Task: estimate the HSE06+D3(BJ) result for TiZrPtS6 (space group P3m1, No. 156).
Answer: electron effective mass 0.65 m_e

Task: estimate the HSE06 result for L12-ordered Fe3Pt (biaxially strained by +3% in the (111) plane).
Answer: calculated band gap 0.00 eV